Simulation summary

Calculations on Al at the W(001)/TiN(001) coincidence interface (most stable site, one solute atom per 0.80 nm², matched at 8:9 surface cells, rotated by 45°, TiN strained by -0.2% and -0.2%) with DFT-r2SCAN (remark: an idealized interface, with no sites tried inside the TiN) yield a solute-to-nearest-W distance for the Al solute of 2.64 angstrom, a solute-to-nearest-Ti distance for the Al solute of 2.71 angstrom, a solute-to-nearest-N distance for the Al solute of 2.85 angstrom, a QTAIM charge of the Al solute of 0.99 e and a Voronoi cell volume of the Al solute of 16.3 Å³.